First-principles data

RPBE on rescaled r2SCAN geometries run on added hydrogen atom in amorphous WN, mean over cells, most stable site half filled in equilibrium with ideal H2 gas (remark: not checked against measurements; a learned potential made the glass) finished: gas pressure at 25 °C as log₁₀(p/bar) = 8.0, gas pressure at 100 °C as log₁₀(p/bar) = 7.8, gas pressure at 400 °C as log₁₀(p/bar) = 7.5
PBEsol on rescaled r2SCAN geometries run on added oxygen atom in amorphous Ta4N, mean over cells, most stable site half filled in equilibrium with ideal triplet O2 gas (remark: not checked against measurements; a most stable site has a host atom moved to another place, and a lower one may have been missed; a learned potential made the glass) finished: gas pressure at 25 °C as log₁₀(p/bar) = -131.0, gas pressure at 100 °C as log₁₀(p/bar) = -102.7, gas pressure at 400 °C as log₁₀(p/bar) = -52.8
PBEsol on rescaled r2SCAN geometries run on an extra F atom in amorphous Ta2N, mean over cells, most stable site half filled in equilibrium with ideal F2 gas (remark: not checked against measurements; a cell of the glass isn't fully settled; a most stable site has a host atom moved to another place, and a lower one may have been missed; a learned potential made the glass) finished: gas pressure at 25 °C as log₁₀(p/bar) = -112.5, gas pressure at 100 °C as log₁₀(p/bar) = -88.1, gas pressure at 400 °C as log₁₀(p/bar) = -45.2
PBEsol on rescaled r2SCAN geometries run on added oxygen atom in amorphous W36Si14N50, mean over cells, most stable site half filled in equilibrium with ideal triplet O2 gas (remark: not checked against measurements; a learned potential made the glass) finished: gas pressure at 25 °C as log₁₀(p/bar) = -120.7, gas pressure at 100 °C as log₁₀(p/bar) = -94.5, gas pressure at 400 °C as log₁₀(p/bar) = -48.2